First-principles data

We ran DD-r2SCAN on Ag_Hf in monoclinic HfO₂ in P2₁/c, no. 14 (net spin 0 μB at charge +1 and 1 μB at charge 0) (remark: one charge is never the lowest (negative U); the carrier changes its orbital on the way; one vibration describes it poorly; from an extrapolated curve; such barriers missed their lab check, and real ones can be far lower) and found that its ΔE_b for electron capture, q = +1 (classical, from potential energy curves along the configuration coordinate) is 0.21 eV.
When Pd_Si in beta-Si₃N₄ (net spin 2 μB at charge 0 and 3 μB at charge -1) is calculated with HISS (remark: the spin is unsure; such barriers missed their lab check, and real ones can be far lower), the classical activation energy for hole capture at charge -1, from the CC diagram is 0.46 eV and the Marcus barrier for hole capture in charge state -1 is 0.22 eV.